Calculated properties

2H-AlN, O$_\text{N}$-Y$_\text{Al}$ associate, charge 0, spin 1/2, about C1 symmetry, nucleus: N with 4 Al at 1.87 to 1.90 Å, 1.9 Å from the atom with the most spin | PBEsol on HSE06 geometries (remark: this charge is never the stable one) | a$_{iso}$(¹⁴N) 37.0 MHz | ¹⁴N anisotropic hyperfine constant b (A∥ = a + 2b) 1.74 MHz | ¹⁴N nuclear quadrupole coupling constant -0.19 MHz | ∫(ρ↑ − ρ↓) dV over the atom's Voronoi cell 0.054 electrons